PBEsol on HSE06 geometries gives a pair made of a substitutional fluorine impurity at the oxygen site and an oxygen vacancy defect in monoclinic hafnia (charge -2, spin 1/2, on the O site with 4 Hf at a mean 2.20 Å and the O site with 3 Hf at a mean 2.08 Å, about C1 symmetry, nucleus: Hf with 6 O at 2.06 to 2.27 Å, 3.3 Å from the atom with the most spin) (remark: hardly checked against measurements for such a metal; the orbital term is left out, and may be large; the isotropic part lacks core polarization) an isotropic component of the ¹⁷⁷Hf hyperfine tensor of -12.7 MHz and a dipolar ¹⁷⁷Hf hyperfine coupling constant T (A∥ = a_iso + 2T) of -2.38 MHz.